Q: What does r2SCAN with HSE06 band edges give for Mn on Sr's site in delta′-SrSiO3 (P21/c) (site 4e at 0.26 0.59 0.34) (remark: further charges may be stable)?
A: The emission width at 300 K (electron capture at charge +1) is 0.86 eV.

Task: estimate the r2SCAN with HSE06 band edges result for interstitial Al in GaAl3O6 (P-1) (in the growth that favours it most) (remark: further charges may be stable).
Answer: formation energy with Fermi level in mid gap 3.89 eV